Computed values

Ba2YRhO6 (space group Fm-3m, #225) by DFT-r2SCAN => average Bader volume per Ba atom 22.4 Å^3, average Bader volume per Y atom 11.6 Å^3, average Bader volume per Rh atom 9.9 Å^3, average Bader volume per O atom 13.1 Å^3
SrMgAu2Zn (space group I-4m2, #119) by DFT-r2SCAN => average Bader volume per Sr atom 19.3 Å^3, average Bader volume per Mg atom 6.9 Å^3, average Bader volume per Au atom 33.3 Å^3, average Bader volume per Zn atom 18.6 Å^3